First-principles data

crystal, case, theory, remark, q for E_VBM ≤ E_F ≤ E_CBM in a-InGaZnO4 [e]
O vacancy near the amorphous SiO2/amorphous InGaZnO4 interface, "1.6 Å from interface 1 in a-SiO2, coordinated by 2 Si and 1 Zn", HSE06, one site in one model; shallow levels aren't counted, 2
substitutional tungsten (W_Ga) with additional fluorine near the a-Al2O3/a-InGaZnO4 heterointerface, 6.7 Å into the a-InGaZnO4 from interface 1, HISS, one site in one model; shallow levels aren't counted; includes a wider rearrangement of the stack, 2